Computed values

PBEsol ΔSCF on r2SCAN geometries run on InGaZnO4 (space group P2/m), Se on O's site, Ga and Zn ordered in rows, charge +2, on the O site with 2 Ga at 1.90 Å and 2 Zn at 1.99 to 2.34 Å, atom: O with 1 Se at 1.84 Å and 2 In at 2.16 to 2.48 Å, 1.8 Å from the defect (remark: such values missed their lab check) finished: O 1s core-level shift relative to the same site in the perfect crystal = 1.65 eV, O 1s core-level shift with respect to the site-averaged pristine bulk value = 1.42 eV
HSE06 ΔSCF on r2SCAN geometries run on monoclinic hafnia, Au dopant on a Hf site (AuHf), charge +1, atom: O with 3 Hf at 2.06 to 2.12 Å, 2.8 Å from the defect (remark: such values missed their lab check) finished: O 1s core-level shift relative to the same site in the perfect crystal = -0.54 eV, O 1s core-level shift with respect to the site-averaged pristine bulk value = -0.28 eV
PBEsol ΔSCF on r2SCAN geometries run on alpha-quartz silica, Pb dopant on a Si site (PbSi), charge 0, atom: O with 1 Si at 1.62 Å and 1 Pb at 2.01 Å, 2.0 Å from the defect (remark: such values missed their lab check) finished: ΔBE(O 1s) vs. defect-free bulk = -0.89 eV
HSE06 ΔSCF on r2SCAN geometries run on amorphous multicomponent oxide with In, Ga and Zn cations in a mole ratio of 4:1:1, O atom (of those within 4 Å) whose 1s level changes most at an O vacancy holding one H (charge -1; with two electrons trapped on metals) (remark: not checked against measurements; a learned potential made the glass; without the cell's charged background, about 0.2 eV higher per unit of positive charge; most sites may ionize in a larger cell; some sites aren't minima in HSE06; some sites include a lasting rearrangement of the glass; most sites are probably less stable than at charge +1) finished: site-averaged O 1s CLS (10 sites, site BE minus mean O BE in the defect-free film) = -0.42 eV, O 1s core-level binding energy shift relative to the O average in the defect-free film (minimum over 10 sites) = -1.02 eV, maximum ΔE_B(O 1s) over 10 sites, referenced to the mean for O in the defect-free film = 0.13 eV